Formula & Symmetry & System & Method & Remark & Result \\
\hline
adsorbed CH₂C(CH)NH on θ-CuAl₂(101) with mixed Al/Cu termination & - & - & r²SCAN+rVV10//rev-vdW-DF2 & the same calculation in rev-vdW-DF2 missed its lab check; a pose that displaces a surface atom is lower & formation energy referenced to gas-phase CH₄, NH₃ and H₂ 3.67 eV \\
amorphous In-Ga oxide (In:Ga = 3:1) & - & O atom (bonded to 4 In; 2.36 Å from the defect) at interstitial H (charge -1; as a hydroxyl; nearest metals Ga at 2.4 Å, In at 2.6 Å, In at 2.7 Å, In at 2.8 Å and In at 2.9 Å) & r2SCAN & not checked against measurements; a learned potential made the glass; metals trap two of the electrons, and in HSE06 such forms are almost never as stable as charge +1; includes a lasting rearrangement of the glass; without the cell's charged background, about 0.2 eV higher per unit of positive charge; with the core hole its sign may differ & initial-state chemical shift of the O 1s binding energy from its mean in the defect-free film 0.01 eV; defect-induced initial-state shift in the O 1s binding energy of the same atom 0.35 eV \\
P21/c monoclinic phase of HfO₂ with Eu dopants at 6.25% of cation sites and charge-neutralizing O vacancies at 1.56% of sites & - & no applied stress, one SQS realization with cell contents Hf₃₀Eu₂O₆₃ & r2SCAN & not checked against measurements & ΔE relative to the polar Pca2_1 phase -46.8 meV per formula unit \\
non-crystalline Ga-Zn oxide of metal composition Ga:Zn = 1:2 & - & O atom (bonded to 1 Ga and 3 Zn; to 1 Ga and 2 Zn without the defect; 3.96 Å from the defect) at interstitial H (charge -1; as a hydroxyl; nearest metals Zn at 2.2 Å, Zn at 2.4 Å, Zn at 2.5 Å, Zn at 2.6 Å and Zn at 2.7 Å) & LAK on r²SCAN geometries & such values missed their lab check; a learned potential made the glass; metals trap two of the electrons, and in HSE06 such forms are almost never as stable as charge +1; includes a lasting rearrangement of the glass & electric quadrupole coupling constant C_Q of the O-17 nucleus -3.00 MHz \\
AsH3 adsorbed on bare Si0.5Ge0.5(100), with buckled dimers (p(2×2)) & - & coverage 0.82 per nm², intact & rev-vdW-DF2//r²SCAN+rVV10 & the same calculation in r2SCAN+rVV10 missed its lab check; one random arrangement of the alloy; at best metastable, as a reacted form is lower in r2SCAN+rVV10 & adsorption energy E_ads (negative = exothermic) -0.77 eV \\
unpassivated clean InAs(110) surface & - & neutral Ge atom on In's site, slab model with a 1.57 nm² lateral cell & r²SCAN+rVV10 & this method missed its lab check & segregation energy, 6th atomic layer → first (top) atomic layer (negative = favourable) -0.50 eV; E_seg (layer 6 → layer 2), negative if favorable -0.11 eV; ΔE_seg from layer 6 to layer 3, negative when the atom prefers layer 3 -0.08 eV; energy change on moving the atom from the sixth to the fourth layer -0.01 eV \\
dissociation of adsorbed CH₃CH(CH₃)OH into adsorbed CH₃CH(CH₃)O and H on Rh(111) at an EtCp precoverage of 1.9 nm⁻² & - & slab area 1.57 × 10⁻¹⁴ cm² per cell & harmonic transition-state theory on RPBE//rev-vdW-DF2 & may be too fast, as any rise to the separated fragments isn't counted & log10 of the forward rate constant in s⁻¹ at 200 °C 5.7; log10 of the forward rate constant in s⁻¹ at 300 °C 6.8; log10 of the forward rate constant in s⁻¹ at 400 °C 7.7 \\
clean Si(001)-2×1 & - & band of the Si-C stretch of CH3 bonded to Si (one mode per cell) at the reacting site after the step SiH3CH3(g) → SiH2CH3* + H* (at the two atoms of one dimer (bare Si and bare Si)), 2.4 nm² cell & rev-vdW-DF2 & not checked against measurements; the product may have lower forms & IIR per cell (E ⊥ surface) 17 km/mol \\
dititanium nitride & No. 136 & boron at an interstitial site (Bᵢ), a further low-energy position, kick-out configuration with B in place of N and host N off its regular sites, B neighboring 6 Ti and lying 0.04 Å off the closest ideal N site & r2SCAN & not checked against measurements & energy relative to the most stable r2SCAN site (B with 6 Ti and 2 N neighbors) excluding zero-point energy 0.04 eV \\
4H-SiC (P63mc) with Cd on 6.25% of the C sites (3.0×10²¹ cm⁻³) & - & periodic array of neutral dopants, site beside 4 Si (hexagonal), at the undoped r2SCAN lattice, site symmetry 3m, no spin-orbit coupling & LAK on r²SCAN geometries & not checked against measurements; the structure may be peculiar to so small a cell; another form is close in energy, and other methods may prefer it; the conduction band edge is ill-defined & change in energy on doping of the lowest level arising from the conduction band edge splitting -2.669 eV; spectral weight (split conduction band edge, lowest level) 13 %; energy of the second-lowest split conduction-band-edge level in the doped crystal relative to the undoped edge 0.198 eV; spectral weight of the second-lowest level of the split conduction band edge 10 %; change in energy on doping of the third-lowest component of the split conduction band edge 0.314 eV; w3 of the split conduction band minimum 41 % \\
gaseous SiH(OEt)3 & - & name: triethoxysilane & G0W0@ωB97X-D3(BJ)//ωB97X-D3(BJ) & not checked against measurements & negative of the energy of occupied level 16 relative to vacuum, counted from the highest, degenerate levels grouped 20.5 eV; negative of the energy of occupied level 17 relative to vacuum, counted from the highest, degenerate levels grouped 20.9 eV; negative of the energy of occupied level 18 relative to vacuum, counted from the highest, degenerate levels grouped 24.2 eV; negative of the energy of occupied level 19 relative to vacuum, counted from the highest, degenerate levels grouped 30.9 eV; negative of the energy of occupied level 20 relative to vacuum, counted from the highest, degenerate levels grouped 31.7 eV \\
clean GaAs(111)A-2×2 & - & reaction PH2C(CH3)3(g) → PHC(CH3)3* + H* (dissociative adsorption; PHC(CH3)3 goes to the Ga atom and H to the As atom) at two bonded surface atoms (bare Ga and bare As), 1.66 nm² cell & HSE06-D3(BJ)//r²SCAN+rVV10 & not checked against measurements & adsorption energy before reaction (negative if bound) -1.09 eV; reaction energy from separated reactants to product -0.57 eV \\
cubic STO & No. 221 & argon at an interstitial site (Arᵢ) & r²SCAN with HSE06 band edges & the carriers may be the host's own; a lower state may be missing; the guest may have taken a host atom's site; the host's gap is unsure; the carriers probably lie mostly on the host's atoms & ε(0/+2) − Ev 1.83 eV; Ec − ε(0/+2) 1.50 eV \\
diniobium nitride & No. 162 & vacancy-mediated migration of calcium, substituting for Nb, as a complex with a vacant Nb site & RPBE on r²SCAN geometries & the same calculation in r2SCAN missed its lab check & activation energy for diffusion with a frozen-in vacancy concentration 3.06 eV \\
pristine ZrN(100) & - & ordered monolayer of the amine C4H11N (R-NH2 → RNH2*, R = butyl), surface density 4.77 molecules per nm², 1 in each cell & r²SCAN+rVV10 on rev-vdW-DF2 geometries & not checked against measurements & monolayer formation energy per molecule from the uncoated substrate and the vapor (negative values favorable) -1.25 eV; substrate work function before coating 2.28 eV \\
boron nitride & No. 216 & N PKA, 29.7 eV PKA bonded to 4 B, 184-atom supercell, 0 K, recoil along [0.17 -1 0.01], 48° from the direction to a bonded neighbor, impact parameter 0.6 Å relative to the N atom 3.6 Å ahead, single trajectory & HSE06 on r²SCAN geometries & not checked against measurements & stored defect energy after relaxation 15.37 eV \\